HLE17 predicts that ordered CdS<sub>0.25</sub>Se<sub>0.75</sub> (No. 6) ((001) plane strained biaxially by +1.6%, remaining dimensions unchanged) has a theoretical VBM–CBM gap of 1.51 eV.
HSE06 gives MgLa<sub>2</sub> (No. 63) (+1% isotropic strain within the (001) plane) a mean density of states in a window of roughly ±0.2 eV centred on E<sub>F</sub> of 1.002 states/eV per atom, a ΔE vs. the undeformed cell of 1.606 meV/atom and an average in-plane normal stress (+ tensile, − compressive) of 0.648 GPa.
GW (G0W0@PBE) gives TiSi<sub>3</sub>C<sub>4</sub> (No. 115) a theoretical VBM–CBM gap of 1.52 eV.
PBEsol gives Ba<sub>3</sub>SrGa<sub>4</sub>Si<sub>4</sub> (No. 187) (uniaxially strained by -2.25% along [0001]) a lowest q = 0 optical phonon frequency ν<sub>opt</sub> (minus sign if imaginary) of 33.03 cm⁻¹.
r2SCAN predicts that Ag3AsSe4 (P-43m) (-2.4% biaxial strain in the (111) plane) (remark: without LO-TO splitting) has an ω<sub>max</sub>(Γ) of 240 cm⁻¹.
HSE06 gives ordered Ge<sub>0.5</sub>Si<sub>5.5</sub>C (No. 160) (under uniaxial strain of -2.4% in the [0001] direction, other dimensions fixed) a mean density of states in a window of roughly ±0.4 eV centred on E<sub>F</sub> of 0.034 states/eV per atom, a ΔE vs. the undeformed cell of 8.647 meV/atom and a longitudinal stress in uniaxial tension (+) or compression (−) of -6.754 GPa.
SCAN+rVV10 predicts that Ga<sub>4</sub>PAs<sub>2</sub>Sb (No. 111) has a hole conductivity effective mass (directional harmonic mean) of 0.084 m_0.
PBEsol gives calcium zinc oxysulfide (No. 186) (uniaxially strained by -1.5% along [11-20]) (remark: without LO-TO splitting) an ω<sub>max</sub>(Γ) of 608 cm⁻¹.
PBEsol predicts that Y<sub>2</sub>NBi (No. 129) (remark: without LO-TO splitting) has an ω<sub>max</sub>(Γ) of 503 cm⁻¹.
SevenNet-0 (machine-learned potential) predicts that NbGa (No. 63) ((010) plane strained biaxially by -1.5%, remaining dimensions unchanged) has a lowest q = 0 optical phonon frequency ν<sub>opt</sub> (minus sign if imaginary) of 65.74 cm⁻¹.
rVV10 predicts that Mo2WTiSi4 (Pmm2) has a mean density of states in a window of roughly ±0.2 eV centred on E<sub>F</sub> of 0.484 states/eV per atom.
PBEsol gives Ca<sub>3</sub>Al<sub>2</sub>Te<sub>6</sub> (No. 146) an elastic tensor component C<sub>13</sub> of 7.58 GPa, an elastic tensor component C<sub>33</sub> of 32.83 GPa, an elastic tensor component C<sub>44</sub> of 6.97 GPa, a ν<sub>VRH</sub> of 0.349, a polycrystalline longitudinal sound velocity of 2.638 km s⁻¹ and a transverse wave speed c<sub>T</sub> in a polycrystalline solid of 1.269 km s⁻¹.
AM05 gives WCo<sub>3</sub>Al<sub>2</sub> (No. 123) a volume of 11.6 Å³ per atom.
r2SCAN predicts that Ca<sub>2</sub>YS<sub>3</sub> (No. 164) has a ρ × λ parallel to the c axis of 127.2 10⁻¹⁶ Ω m².
HSE03 predicts that Y<sub>3</sub>Co<sub>2</sub>Ga (No. 123) (-2.25% isotropic strain within the (001) plane) has a mean density of states in a window of roughly ±0.2 eV centred on E<sub>F</sub> of 0.450 states/eV per atom, a spin polarization near the Fermi level of 2.16 %, a maximum spin magnetic moment on a single atom of 1.661 μ_B, a ΔE vs. the undeformed cell of 9.307 meV/atom and an average in-plane normal stress (+ tensile, − compressive) of -3.058 GPa.
r²SCANh gives 2H-copper(I) aluminate (-3.6% isotropic strain within the (11-20) plane) a theoretical VBM–CBM gap of 3.38 eV.
PBEsol gives SrZrPb2O7 (C2) a theoretical minimum vertical band gap of 0.858 eV.
HSEsol predicts that ordered AlAs<sub>0.2</sub>Sb<sub>0.8</sub> (No. 160) (P = 6 GPa) has a theoretical VBM–CBM gap of 1.30 eV.
SCAN gives ordered Ta<sub>0.75</sub>Nb<sub>0.25</sub>N (No. 187) a mean density of states in a window of roughly ±0.2 eV centred on E<sub>F</sub> of 0.037 states/eV per atom.
optB88-vdW gives Ag2Al (P-62m) a volume of 17.2 Å³ per atom.
PBEsol predicts that NiCoS<sub>2</sub> (No. 166) has a theoretical VBM–CBM gap of 0.00 eV.
MACE-MPA-0 (machine-learned potential) gives MoIr<sub>5</sub> (No. 65) (in the unit cell of CrIr<sub>5</sub>) a lowest q = 0 optical phonon frequency ν<sub>opt</sub> (minus sign if imaginary) of 111.2 cm⁻¹.
r2SCAN gives InAl3N4 (P3m1) (+3% uniaxial strain along [0001]) a unit cell dimension a of 3.184 Å, a lattice constant c of 10.78 Å, a D<sub>calc</sub> of 4.419 g/cm3, a mean nearest-neighbour distance of 1.933 Å, a min. N–1NN distance of 1.891 Å and a maximum distance from N to its first-shell neighbors of 2.083 Å.
PBEsol gives Mg2LaTaO6 (P21/c) a bulk modulus of 151 GPa.